diamond cubic Si [Fd-3m], Al on Si's site next to interstitial Fe, charge 0, spin 3/2, about Cs symmetry, nucleus: Si with 4 Si at 2.32 to 2.39 Å and 1 Fe at 2.50 Å, 2.5 Å from the atom with the most spin by HSE06 (remark: the isotropic part lacks core polarization) -> ²⁹Si A-tensor principal component of least magnitude 4.78 MHz, middle principal silicon-29 HFC value by magnitude 5.02 MHz, ²⁹Si principal hyperfine coupling constant of largest magnitude 7.33 MHz